Ca2GeO4 [Pnma] by HSE06 → theoretical minimum vertical gap between the valence and conduction bands 5.57 eV, theoretical density 3.54 g/cc, formation energy ΔEcp relative to the most competing phases -44 meV/atom; vs experiment: density 3.53 g/cm³ (γ, olivine type)
NaInSe2 [R-3m] by r2SCAN+rVV10 → net spin moment 0.0 μB/atom
Al3Ga28O48Y [P1] by r2SCANh → net spin moment 0.0 μB/atom
BiScO4 [P2/c] by r2SCAN, harmonic → min ω_opt(Γ) (r2SCAN, < 0 if imaginary) 117 cm^-1, largest vibrational wavenumber at the Brillouin-zone centre (r2SCAN, LO shift omitted) 674 cm^-1, lowest r2SCAN vibrational frequency among modes that double the unit cell (negative for an imaginary mode) 68 cm^-1, r2SCAN imaginary soft-mode frequency (most negative value, 0 if none) 0 cm^-1, maximum phonon frequency (r2SCAN) 694 cm^-1, mean phonon wavenumber at the r²SCAN level 348 cm^-1
F8K6Mn [Fm-3m] by r2SCAN+U (remark: the magnetic order is undecided) → max. atomic moment 4.29 μB, spontaneous magnetization 0.20 T, lowest energy among non-FM spin configurations, referenced to FM 0.0 meV per magnetic atom
Co5Sn7 [I4mm] by r²SCAN (remark: another defect is cheaper) → ΔE for the lowest-energy site swap of two unlike atoms 1.80 eV
O48Ru15Y16Zn [P-1] by r²SCAN → theoretical density 6.84 g/cc, formation energy ΔEcp relative to the most competing phases 75 meV/atom, energy of cohesion 6.18 eV/atom
LiY3Zn2 [P-3m1], (11-21) surface by r²SCAN → γ_surf 1.1 J m-2
Sc2Zr3N4 [C2/m] by r²SCAN → net spin moment 0.0 μB/atom
ThFe5Al7 [Imm2] by r²SCAN → mean E_vac for a set of vacancies 1.88 eV
Sc2HfS4 [Cmmm] by r2SCAN+rVV10 → net spin moment 0.0 μB/atom
Nb5Ni4P4 [I4/m] by r²SCAN (remark: +4.08 eV and +3.10 eV on other faces) → r2SCAN-calculated ΔΔE_ads(C − O) 4.03 eV
AsInSeZn [R3m], (11-20) facet by the study of adsorption in HSE06 (starting from r2SCAN's structures) → hydrogen adsorption energy calculated with the HSE06 hybrid functional 0.57 eV
Mg2Ag5In [Pbam] by r²SCAN → mean atomic volume 18 Å³ per atom
Ag4Al4Sc3 [Immm], neutral Al vacancy (V_Al), Al-rich conditions by r²SCAN → E_form 1.1 eV
BiCZr2 [P63/mmc] by r²SCAN → modulus of elasticity in shear 54 GPa, elastic modulus (E) 142 GPa
Ga2O8V3 [C2/c] by r2SCAN+U (remark: the magnetic order is undecided) → max. atomic moment 1.48 μB, spontaneous magnetization 0.08 T, lowest energy among non-FM spin configurations, referenced to FM -22 meV per magnetic atom
Li5RhZn2 [R-3m] by r²SCAN → net spin moment 0.0 μB/atom
Hf5N5Sc [C2/m], isolated Ca solute atom by r²SCAN → Ca solution enthalpy 0.47 eV, E_sol(Ca) at the solubility limit 0.50 eV, Ca-induced volume change per dopant atom 4.6 Å³
pyrochlore O7Sn2Tm2 by r²SCAN → compression modulus 194 GPa
Cs2Mo3As3 [P-6m2] by r²SCAN → mean atomic volume 28 Å³ per atom
InNTi2 [P63/mmc], (0001) facet, slab: large by r²SCAN → r2SCAN-calculated adsorption energy E_ads for OH -2.936 eV
Li7Pb2 [P-3m1], (0001) facet by r²SCAN (remark: on (0001), with the saddle 0.15 eV below the gas) → H2O dissociation barrier starting from the gas-phase molecule at the r2SCAN level 0.00 eV
Ba8Sr23CaO32 [P4/mmm] by PBE0 → net spin moment 0.0 μB/atom
GePb31Se32 [R3m] by LDA → modulus of elasticity in shear 31 GPa, elastic modulus (E) 78 GPa
Lu16O56SnZr15 [Cm] by HSE06 → theoretical energy band gap 5.7 eV
Ge2Ti [P6222], (10-11) facet by r²SCAN → γ_surf 1.2 J m-2
SrAs2O6 [P-31m] by r2SCAN+rVV10 → interband spacing to the next-higher band at the electron band edge 1.74 eV, closest approach in energy of the top valence band to the next lower band around the VBM 0.01 eV, smallest principal effective mass of holes 5.79 mₑ, effective hole mass mh* along the direction of largest mass 6.56 mₑ, abs(Ev↑ − Ev↓) 0.00 eV, VB1–VB2 splitting at the VBM 0.19 eV
BaNb2O4 [Pbcm] by HSE06 → formation energy from the elements -2.7 eV/atom
Li2Mn2O3 [R-3m] by r2SCAN+U → modulus of elasticity in shear 65 GPa, elastic modulus (E) 167 GPa
AlBe4Ir [F-43m] by r²SCAN → theoretical minimum vertical gap between the valence and conduction bands 1.10 eV
Ca2LaO6Ta [Pc] by r²SCAN → mean atomic volume 14 Å³ per atom